Compound  System  Theory  Remark  Energy of the crystal that it was cut from relative to the bulk monoclinic (P21/c) phase [meV per cation]  Vacuum level at the polarization's positive face minus that at its negative face [eV]
vacuum-separated Hf0.5Zr0.5O2 (111) slab containing 5 cation planes and constructed from the non-centrosymmetric orthorhombic structure (space group Pca2_1)  [001] polar axis, alternating Hf/Zr cation planes, F⁻ adsorption on the positive face and F-for-O substitution on the negative face, 3 of each per 91 Å² (1×2) cell  r2SCAN on r2SCAN+rVV10 geometries  not checked against measurements  54.6  0.60